formula	system	functional	remark	energy of the transition state with respect to a lone neutral dangling bond, a free H2 molecule and a hole at the Si VBM [eV]	relative energy of the final state (zero = isolated neutral dangling bond + H2 gas + hole at EV of Si) [eV]
threefold-coordinated Si atom (O_3≡Si•) near the interface of SiO2 on Si(001) (model 4)	3.8 Å into the amorphous SiO2 from interface 1, total charge +1, reaction: Si-H + H on an anion → bare Si + H2	HSE	one path at one site in one model; the bonds that change differ from those named; this method missed its lab check	-0.46	-1.27